First-principles data

Task: estimate the LAK on r2SCAN geometries result for an O atom (bonded to 2 Ga and 1 Zn; 2.98 Å from the defect) at interstitial H (charge -1; as a hydroxyl; nearest metals Ga at 2.3 Å, Zn at 2.4 Å, Zn at 2.5 Å, Ga at 2.6 Å and In at 2.8 Å) in amorphous In-Ga-Zn oxide (In:Ga:Zn = 1:1:2) (remark: such values missed their lab check; a learned potential made the glass; metals trap two of the electrons, and in HSE06 such forms are almost never as stable as charge +1; includes a lasting rearrangement of the glass).
Answer: ¹⁷O NMR quadrupolar coupling parameter C_Q -4.00 MHz

Q: What does transition-state theory on r2SCAN+rVV10 (no better than guessing on published processes) give for the initial uptake of MoCl5 after the inhibitor p-toluidine (100 Pa; a full layer wherever it stays) on bare W(110) versus amorphous Si3N4 with 4.3 NH2 and 4.3 NH per nm² (precursor at 10 Pa) (remark: this method missed its lab check on sticking probabilities; first steps on ideal surfaces, not a film's selectivity; one patch of a glass that a learned potential made; the slab has a lower form; this approach missed its lab check on selectivity; uptake on Si3N4 may be too high; uptake on W(110) may be too high)?
A: The base-10 logarithm of the uptake rate on W(110) relative to Si$_{3}$N$_{4}$ at 250 °C is 0.0, the base-10 logarithm of the uptake rate on W(110) relative to Si$_{3}$N$_{4}$ at 400 °C is 0.1 and the base-10 logarithm of the uptake rate on W(110) relative to Si$_{3}$N$_{4}$ at 550 °C is 0.5.

Task: estimate the DFT-PBEsol result for the band of the rock of CH3 bonded to Si (mixed with the bend of OH bonded to Si; antisymmetric Si-C stretch of CH3 bonded to Si; the highest in wavenumber of 3 such; 11 modes per cell) on amorphous SiO$_{2}$ surface with 2.1 trimethylsiloxy and 2.1 OH groups per nm² (1.5 nm² per periodic cell) (remark: such values missed their lab check in r2SCAN+rVV10; one small patch, and a learned potential made the glass).
Answer: ω$_{harm}$ (intensity-weighted mean) 841 cm⁻¹

Q: What does r2SCAN molecular dynamics give for one impact of a neutral 30 eV Ar atom on graphite(0001) (incident along the normal, on a line that passes 0.70 Å from C at the top and 0.72 Å from C at the top, slab at 0 K) (remark: not checked against measurements; one trajectory, not a mean)?
A: The kinetic energy of the scattered Ar is 2.12 eV, the E$_{f}$/E$_{i}$ of the scattered Ar is 7.1 %, the Ar reflection angle (from the surface normal) is 2 deg and the lab-frame scattering angle of reflected Ar w.r.t. its incident direction is 178 deg.

Q: What does PBE0-D3(BJ)//ωB97X-D3(BJ) give for the gas-phase dissociative ionization e⁻ + GaMe2(NH3) → GaMe(NH3)⁺ + CH3 + 2 e⁻ (remark: not checked against measurements)?
A: The 0 K thermochemical threshold energy is 8.22 eV.

Task: estimate the DFT-PBEsol result for Ti-doped Cu(111)/bcc Ta(110) coincidence interface (one impurity atom per 0.78 nm², near-coincidence match of 14:10 surface cells, in-plane rotation 10.2°, misfit accommodated by straining the tantalum 3.1% and -2.7%) (remark: the same calculation in r2SCAN missed its lab check; an idealized interface, with no sites tried inside the Ta; the conductor would break within itself first).
Answer: ΔW$_{sep}$ per solute atom (Rice-Wang), solute on the Ta fracture surface, negative for embrittlement 1.01 eV

Task: estimate the transition-state theory on rev-vdW-DF2//r2SCAN+rVV10 (no better than guessing on published processes) result for the initial uptake of MoOCl4 after the inhibitor pyridine (100 Pa; a full layer wherever it stays) on bare TiN(100) versus amorphous Al2O3 with 7.2 OH per nm² (precursor at 10 Pa) (remark: this method missed its lab check on sticking probabilities; first steps on ideal surfaces, not a film's selectivity; one patch of a glass that a learned potential made; the slab has a lower form; this approach missed its lab check on selectivity; uptake on TiN(100) may be too high).
Answer: log10 of the uptake rate ratio, TiN(100) versus Al$_{2}$O$_{3}$, 250 °C 0.0 and log10 of the uptake rate ratio, TiN(100) versus Al$_{2}$O$_{3}$, 550 °C 0.0

Q: What does DD-RSH-CAM give for a substitutional Y impurity at the W site (YW) in 2H-tungsten disulfide?
A: The shortest Y–S bond length, q = -1 is 2.56 Å, the magnitude of the Y displacement from its lattice site for defect charge -1 is 0.02 Å, the shortest Y–S bond length, q = -3 is 2.56 Å and the magnitude of the Y displacement from its lattice site for defect charge -3 is 0.01 Å.

Q: What does HSE06 ΔSCF on r2SCAN+rVV10 geometries give for a C atom (bonded to 3 C and Ru; one of 2 alike) of intact adsorbed tricarbonyl(2,3-dimethylbutadiene)ruthenium on hydroxylated monoclinic HfO2(-111), with 2.3 terminal OH and 2.3 bridging OH per nm² (coverage 0.76 per nm²) (remark: its lab check passed, but had no case like this)?
A: The C 1s core-electron binding energy (CEBE) from the adsorbate-free substrate's vacuum level on a scale anchored to one measured line is 290.94 eV.

Q: What does PBE0-D3(BJ)/SMD//B3LYP-D4 give for the solution-phase reaction H$_{3}$PO$_{4}$ + Si(OH)$_{3}$(OGe(OH)$_{3}$) = P(O)(OH)$_{2}$(OGe(OH)$_{3}$) + Si(OH)$_{4}$ (forward direction, solvent: water) (1 M undissociated species in pure water, implicit solvent only) (remark: checked against only a few measurements)?
A: The Gibbs free energy of reaction at 25 °C is 1.4 kJ/mol.

Task: estimate the LAK + Boltzmann transport result for CsCl-type RuAl(110) with one surface Al vacancy per cell (periodic surface cell of 101 Å²) (remark: the same calculation in r2SCAN missed its lab check on pure metals).
Answer: complement of the specularity parameter, 1 - p (0 for specular scattering) 0.785, current-direction-averaged slope of film resistivity versus inverse thickness per surface, thick-film limit 8.60 μΩ cm nm, (ρ − ρ$_{bulk}$)·d per surface of a thick film, current parallel to [001] 4.32 μΩ cm nm, (ρ − ρ$_{bulk}$)·d per surface of a thick film, current parallel to [1$\bar{1}$0] 12.87 μΩ cm nm, defect cross-section for diffuse scattering 37.9 Å² and increase in ρt over the clean surface, normalized to 1 defect per nm² 4.16 μΩ cm nm

Task: estimate the ωB97M-V//r2SCAN+rVV10 result for the O$_{2}$/MgO(100) adsorption system with a bare substrate (0.71 intact molecules per nm²) (remark: not checked against measurements).
Answer: ΔE$_{ads}$ (negative means binding) -0.13 eV